HSE06+D3(BJ) run on regular Sn-Al bond with added F near the interface of amorphous Al2O3 on SnO(001), at a depth of 0.7 Å in the SnO from interface 1 (remark: one site in one model; the passivant doesn't stay bonded at the defect) finished: net spin magnetic moment in charge state -1 = 0.00 Bohr magnetons, shortest bond distance from the F atom, to a neighbouring Al, charge state -1 = 1.772 angstrom, IAO charge of the F atom, charge state -1 = -0.61 e
HSE06 run on V_SiH_2 near the interface of amorphous SiO2 on amorphous InGaZnO4, distance from interface 1 into the amorphous SiO2: 1.8 Å (remark: one site in one model) finished: net spin magnetic moment in charge state +2 = 2 Bohr magnetons, Hirshfeld spin on the main spin-bearing atom, O, q = +2 = 0.98 Bohr magnetons
HSE06 run on O dangling bond (backed by one Si) near the interface of SiO2 on 3C-SiC(001), distance from interface 1 into the amorphous SiO2: 3.6 Å (remark: one site in one model) finished: net spin magnetic moment in charge state 0 = 1 Bohr magnetons, shortest bond distance from the O atom, to a neighbouring Si, charge state 0 = 1.654 angstrom, IAO charge of the O atom, charge state 0 = -0.49 e, Hirshfeld spin on the main spin-bearing atom, O, q = 0 = 0.89 Bohr magnetons
HSE06 run on Si on C's site near the interface of Al2O3 on 4H-SiC(0001), 3.2 Å into the 4H-SiC from interface 2, the C face, (000-1), of 4H-SiC against Al2O3, at a site bonded to 4 Si (remark: one site in one model) finished: net spin magnetic moment in charge state -1 = 1 Bohr magnetons, shortest bond distance from the Si atom, to a neighbouring C, charge state -1 = 1.920 angstrom, IAO charge of the Si atom, charge state -1 = 0.06 e, Hirshfeld spin on the main spin-bearing atom, Si, q = -1 = 0.35 Bohr magnetons
rev-vdW-DF2 on r²SCAN+rVV10 geometries run on one Br atom on free-standing monolayer 1H-MoS2 with O in place of one S of the upper face, where it lands from above finished: M_tot (spin) = 1 Bohr magnetons
HSE06 run on O vacancy near the o-HfO2(100)/a-Al2O3 interface, within a-Al2O3, 4.2 Å beyond interface 1, first shell of 3 Al (remark: one site in one model) finished: net spin magnetic moment in charge state +1 = 1 Bohr magnetons, shortest Al-Al distance across the vacancy in charge state +1 = 3.50 angstrom, Hirshfeld spin on the main spin-bearing atom, Al, q = +1 = 0.46 Bohr magnetons
HSE06 run on O_i near the SiO2/GaN(1-100) interface, on the a-SiO2 side, 0.5 Å from interface 1, bonds to Si: 2 at charge 0, 2 at charge -2 (remark: one site in one model; the defect moves or rebonds away from this site) finished: net spin magnetic moment in charge state -2 = 0.00 Bohr magnetons, shortest bond distance from the O atom, to a neighbouring Si, charge state -2 = 1.609 angstrom, IAO charge of the O atom, charge state -2 = -0.90 e
HSE06 run on silicon vacancy with 2 added hydrogen atoms near the interface of HfSiO4 on silicon(001), 3.1 Å into the silicon from its upper (001) interface with HfSiO4 (interface 1) (remark: one site in one model) finished: net spin magnetic moment in charge state +1 = 1 Bohr magnetons, Hirshfeld spin on the main spin-bearing atom, Si, q = +1 = 0.30 Bohr magnetons